Calculated properties

## H-terminated Si(110) (one H per top-layer Si atom), reaction Si-H* + Ru(tmm)(CO)3 → Si-Ru(CO)3(tmm·H)* (Ru(tmm)(CO)3 = tricarbonyl(trimethylenemethane)ruthenium), 10 Pa gas pressure, 1.25 nm² cell
transition-state theory on rev-vdW-DF2//r2SCAN+rVV10 results
remark: this method missed its lab check on sticking probabilities; from a constrained structure, not a true saddle; with estimated vibrations
Arrhenius activation energy of the reaction from the adsorbed state at 250 °C: 1.52 eV
log10 of the forward rate constant from the adsorbed state (s⁻¹) at 250 °C: -1.5
log10(k_−1/s⁻¹) for the reverse step at 250 °C: 3.6
log10(forward TOF / s⁻¹) at 250 °C, without the back reaction: -11.8

## amorphous Si3N4 with 4.3 NH2 and 4.3 NH per nm², reaction [C2H4S2]H* + Ru(EtCp)2 → [C2H4S2]Ru(EtCp)* + EtCpH (Ru(EtCp)2 = bis(ethylcyclopentadienyl)ruthenium) at a full inhibitor layer of 1,2-ethanedithiol (bound by ethanedithiol + NH2* → C2H5S2* + NH3; 3.4 per nm²), less one molecule per cell,, 1.16 nm² cell, gas at 10 Pa
transition-state theory on ωB97M-V//r2SCAN+rVV10 results
remark: not checked against measurements; a lower path may exist; its edge-sharing tetrahedra may be unusually reactive; one patch of a glass that a learned potential made; the reference layer relaxed to a lower form; the slab has a lower form; with estimated vibrations
Arrhenius activation energy of the reaction from the adsorbed state at 250 °C: 2.13 eV
log10 of the forward rate constant from the adsorbed state (s⁻¹) at 250 °C: -6.7
log10(k_−1/s⁻¹) for the reverse step at 250 °C: 1.8
log10(forward TOF / s⁻¹) at 250 °C, without the back reaction: -12.6

## amorphous SiO2 with 4.1 OH per 100 Å² of surface, reaction [C6H6O3P]* + Ru(tmm)(CO)3 → [C6H6O3P]Ru(tmm)(CO)2* + CO (Ru(tmm)(CO)3 = tricarbonyl(trimethylenemethane)ruthenium) at a full inhibitor layer of phenylphosphonic acid (bound by PhPO3H2 + OH* → PC6H6O3* + H2O; 3.4 per nm²), 10 Pa gas pressure, 1.45 nm² cell
transition-state theory on rev-vdW-DF2//r2SCAN+rVV10 results
remark: not checked against measurements; an unconfirmed saddle; one patch of a glass that a learned potential made; the slab has a lower form; with estimated vibrations
Arrhenius activation energy of the reaction from the adsorbed state at 250 °C: 1.85 eV
log10 of the forward rate constant from the adsorbed state (s⁻¹) at 250 °C: -5.9
log10(k_−1/s⁻¹) for the reverse step at 250 °C: 9.6
log10 of the reaction probability per surface collision at 250 °C: -19.7

## Mo(110) surface covered by half a monolayer of oxygen on triply coordinated sites in a (2×1) pattern, reaction Ru(EtCp)2 → C14H17Ru* + H* (by C-H scission, on the surface's metal atoms; Ru(EtCp)2 = bis(ethylcyclopentadienyl)ruthenium) at a full inhibitor layer of aniline (bound by aniline → C6H6N* + ½ H2; 3.9 per nm²), less one molecule per cell,, 10 Pa gas pressure, 1.82 nm² cell
transition-state theory on rev-vdW-DF2//r2SCAN+rVV10 results
remark: not checked against measurements; with estimated vibrations
Arrhenius activation energy of the reaction from the adsorbed state at 250 °C: 1.34 eV
log10 of the forward rate constant from the adsorbed state (s⁻¹) at 250 °C: 0.6
log10(k_−1/s⁻¹) for the reverse step at 250 °C: 6.5
log10 of the reaction probability per surface collision at 250 °C: -12.8

## bare Cu(111) slab, reaction [C6H6N]* + SiH3(NSi2H6) → NSi2H6* + [C6H6N]SiH3 at a full inhibitor layer of aniline (bound by aniline → C6H6N* + ½ H2; 5.4 per nm²), 10 Pa gas pressure, 1.48 nm² cell
transition-state theory on optB88-vdW//r2SCAN+rVV10 results
remark: not checked against measurements; a surface atom is drawn up, over an unknown barrier; an inhibitor lifts off the surface, over an unknown barrier; from a constrained structure, not a true saddle; with estimated vibrations
Arrhenius activation energy of the reaction from the adsorbed state at 250 °C: 2.30 eV
log10 of the forward rate constant from the adsorbed state (s⁻¹) at 250 °C: -12.2
log10 of the reaction probability per surface collision at 250 °C: -24.6

## clean (001) surface of C54-type TiSi2, reaction C4H10O3P* + H2 → BuPO3H2 + H* at a full inhibitor layer of butylphosphonic acid (bound by BuPO3H2 → PC4H10O3* + H*; 3.8 per nm²), 10 Pa gas pressure, 1.57 nm² cell
transition-state theory on optB88-vdW//r2SCAN+rVV10 results
remark: r2SCAN+rVV10 missed its lab check on layers' densities and losses; a higher saddle may lie on the way; may be too slow, as its settled product isn't used; the slab has a lower form
Arrhenius activation energy of the reaction from the adsorbed state at 250 °C: 0.81 eV
log10 of the forward rate constant from the adsorbed state (s⁻¹) at 250 °C: 4.1
log10(k_−1/s⁻¹) for the reverse step at 250 °C: 12.4
log10 of the reaction probability per surface collision at 250 °C: -33.0

## TiN (100), bare, reaction Mo(CO)6 → Mo(CO)5* + CO* at a full inhibitor layer of CF3COOH (bound by CF3COOH → C2O2F3* + ½ H2; 5.6 per nm²), 10 Pa gas pressure, 1.78 nm² cell
transition-state theory on r2SCAN+rVV10 results
remark: not checked against measurements; a surface atom is drawn up, over an unknown barrier; from a constrained structure, not a true saddle; with estimated vibrations
Arrhenius activation energy of the reaction from the adsorbed state at 250 °C: 4.56 eV
log10 of the prefactor of the reaction from the adsorbed state in s⁻¹ at 250 °C: 10.6
log10 of the forward rate constant from the adsorbed state (s⁻¹) at 250 °C: -33.3
log10 of the reaction probability per surface collision at 250 °C: -47.4

## bare Ru(0001) slab, reaction HfCl4 → HfCl4* (between the inhibitors) at a full inhibitor layer of butyltrihydroxysilane (bound by Si(nBu)(OH)3 → SiC4H11O3* + ½ H2; 5.1 per nm²), less one molecule per cell,, 10 Pa gas pressure, 1.57 nm² cell
transition-state theory on r2SCAN+rVV10 results
remark: not checked against measurements; from a constrained structure, not a true saddle; the reference layer relaxed to a lower form; the top may be a constrained point on the way into the layer; with estimated vibrations
Arrhenius activation energy of the reaction from the adsorbed state at 250 °C: 0.57 eV
log10 of the prefactor of the reaction from the adsorbed state in s⁻¹ at 250 °C: 12.4
log10 of the forward rate constant from the adsorbed state (s⁻¹) at 250 °C: 6.8
log10(k_−1/s⁻¹) for the reverse step at 250 °C: -6.8
log10 of the reaction probability per surface collision at 250 °C: -6.2

## chlorinated (-111) face of monoclinic-phase HfO2 with 2.3 singly coordinated and 6.9 bridging Cl ligands per nm², reaction Cl* + aniline → NHPh* + HCl, 10 Pa gas pressure, 1.31 nm² cell
transition-state theory on ωB97M-V//r2SCAN+rVV10 results
remark: r2SCAN+rVV10 missed its lab check on sticking probabilities; a lower path may exist; includes the strain of a crowded layer; the saddle may be that of another motion
Arrhenius activation energy of the reaction from the adsorbed state at 250 °C: 1.51 eV
log10 of the forward rate constant from the adsorbed state (s⁻¹) at 250 °C: -3.2
log10(k_−1/s⁻¹) for the reverse step at 250 °C: 7.4
log10 of the reaction probability per surface collision at 250 °C: -14.4

## OH-terminated a-MoO3 (4.1 OH/nm²) as a model for molybdenum native oxide, reaction O-H* + Ru(tmm)(CO)3 → O-Ru(CO)3(tmm·H)* (Ru(tmm)(CO)3 = tricarbonyl(trimethylenemethane)ruthenium) at a full inhibitor layer of bis(dimethylamino)dimethylsilane (bound by SiMe2(NMe2)2 + H* → SiC4H12N* + C2H7N; 2.0 per nm²), 10 Pa gas pressure, 1.46 nm² cell
transition-state theory on optB88-vdW//r2SCAN+rVV10 results
remark: not checked against measurements; a structure isn't fully relaxed; from a constrained structure, not a true saddle; one patch of a glass that a learned potential made; with estimated vibrations
Arrhenius activation energy of the reaction from the adsorbed state at 250 °C: 1.48 eV
log10 of the forward rate constant from the adsorbed state (s⁻¹) at 250 °C: -1.1
log10(k_−1/s⁻¹) for the reverse step at 250 °C: 3.4
log10(forward TOF / s⁻¹) at 250 °C, without the back reaction: -8.3

## amorphous Ta2O5 with 4.7 OH per nm² after the reaction O-H* + MoO2(acac)2 → O-MoO2(acac)* + Hacac, reaction MoO2(acac)* + H2 → MoHO2* + Hacac, 10 Pa gas pressure, 1.27 nm² cell
transition-state theory on HSE06-D3(BJ)//r2SCAN+rVV10 results
remark: not checked against measurements; one patch of a glass that a learned potential made; the precursor's own reaction is doubtful; the reference surface relaxed to a lower form; the slab has a lower form
Arrhenius activation energy of the reaction from the adsorbed state at 250 °C: 1.34 eV
log10 of the forward rate constant from the adsorbed state (s⁻¹) at 250 °C: -1.7
log10(k_−1/s⁻¹) for the reverse step at 250 °C: 2.5
Arrhenius activation energy for desorption of the gaseous product at 250 °C: 1.57 eV
log10 of the first-order rate constant for desorption of the gaseous product in s⁻¹ at 250 °C: 4.1
log10 of the reaction probability per surface collision at 250 °C: -14.6

## bare W(110) slab, reaction HfCl4 → HfCl3* + Cl* at a full inhibitor layer of 1-octanethiol (bound by OctSH → C8H17S* + ½ H2; 6.1 per nm²), 10 Pa gas pressure, 1.48 nm² cell
transition-state theory on optB88-vdW//r2SCAN+rVV10 results
remark: not checked against measurements; a higher saddle may lie on the way; an unconfirmed saddle; with estimated vibrations
Arrhenius activation energy of the reaction from the adsorbed state at 250 °C: 3.67 eV
log10 of the forward rate constant from the adsorbed state (s⁻¹) at 250 °C: -24.1
log10(k_−1/s⁻¹) for the reverse step at 250 °C: 10.5
log10(forward TOF / s⁻¹) at 250 °C, without the back reaction: -33.7